Simulation summary

With r²SCAN+rVV10, we obtain for orthorhombic AsBa4S2 (Cmcm, No. 63) an energy above hull of 62 meV/atom.
Calculations on tetragonal ordered In0.8Ga0.2 (P4/nbm, No. 125) with r2SCAN meta-GGA yield an energy above hull of 27 meV/atom.
With r²SCAN+rVV10, we obtain for monoclinic Cl4I3K8 (C2/m, No. 12) an energy above hull of 69 meV/atom, a cohesive energy of 2.96 eV/atom, a density of 2.37 g/cm³ and a formation energy with spin-orbit coupling of -1.823 eV/atom.
With r²SCAN+rVV10, we obtain for Ba2P (Cmce) an energy above hull of 23 meV/atom, a cohesive energy of 3.70 eV/atom, a states at Fermi level of 0.22 per eV per atom, an unenhanced Sommerfeld coefficient of 1.56 mJ/(mol K²) and a density of 3.45 g/cm³.
With r2SCAN meta-GGA, we obtain for Sm3Ga2 (I4/mcm) an energy above hull of 0.0 meV/atom.
With r2SCAN meta-GGA, we obtain for orthorhombic intermetallic Sm3Co3Ga (Cmcm, No. 63) an energy above hull of 50 meV/atom.
Calculations on tetragonal YCoSi (yttrium cobalt silicide) (I4/mmm, No. 139) with r2SCAN meta-GGA yield an energy above hull of 43 meV/atom.
With r²SCAN+rVV10, we obtain for IrMoSe4 (P1) an energy above hull of 78 meV/atom, a cohesive energy of 4.57 eV/atom, a density of 7.79 g/cm³ and a formation energy with spin-orbit coupling of -0.502 eV/atom.